Computed values

[hybrid DFT (HSE06)] Cd(O2)Cl2 in C2/m, #12: calculated band gap E_g = 4.93 eV
[hybrid DFT (HSE06)] CaFe2O4 in Fd-3m, #227: calculated band gap E_g = 3.43 eV; vs experiment: CaFe2O4 (Pnma): band gap = 1.9 eV (p-type)
[hybrid DFT (HSE06)] K2B6H6 in Fm-3m: calculated band gap E_g = 6.02 eV
[r2SCAN+U+rVV10] MgMn2Br6 in C2/m, #12: calculated band gap E_g = 3.67 eV
[hybrid DFT (HSE06)] Sc3IrSi3 in Pnma, #62: calculated band gap E_g = 0.00 eV
[hybrid DFT (HSE06)] Fe2BeSi in I4/mmm, #139: calculated band gap E_g = 0.00 eV
[DFT (r2SCAN)] TaPtCuZn in F-43m, #216: calculated band gap E_g = 0.00 eV
[hybrid DFT (HSE06)] Li6NBr3 in Fm-3m, #225: calculated band gap E_g = 3.38 eV
[hybrid DFT (HSE06)] CsK2Sn2Cl7 in Imm2, #44: calculated band gap E_g = 2.84 eV
[DFT (r2SCAN)] LaFeZr2N4 in Cmcm, #63: calculated band gap E_g = 0.00 eV
[hybrid DFT (HSE06)] Rb5AtCl4 in C2/m: calculated band gap E_g = 4.40 eV
[hybrid DFT (HSE06)] Li6CaCl8 in Fm-3m: calculated band gap E_g = 7.39 eV
[hybrid DFT (HSE06)] Y3In3TiTe8 in R-3m, #166: calculated band gap E_g = 0.00 eV
[DFT (r2SCAN)] ordered SrMg0.5Zn0.5Cu3 in C2/m, #12: calculated band gap E_g = 0.00 eV
[hybrid DFT (HSE06)] K2Na2NpS4 in C2/m, #12: calculated band gap E_g = 2.71 eV
[hybrid DFT (HSE06)] SrFeAlO4 in I-4, #82: calculated band gap E_g = 4.34 eV